First-principles data

hexagonal tantalum tungsten sulfide TaWS$_{4}$ (space group #187), under biaxial strain of +0.5% in the (0001) plane
functional: PBE+D3(BJ)
calculated band gap: 0.00 eV

orthorhombic tantalum oxide Ta$_{2}$O$_{5}$ (space group #65), ε_[010] = -1%, uniaxial
functional: r2SCAN meta-GGA
calculated band gap: 2.55 eV
experiment: Ta2O5 (phase not stated): band gap = 4.0 eV (n-type)

MgZnO2 (space group C2/m)
functional: r²SCANh
calculated band gap: 3.87 eV
experiment: Mg0.5Zn0.5O (alloy): band gap = 4.5 eV (film)

monoclinic indium gallium aluminum arsenide InGaAlAs$_{3}$ (space group #8), ε_[001] = +1%, uniaxial
functional: PBEsol+D3
calculated band gap: 0.63 eV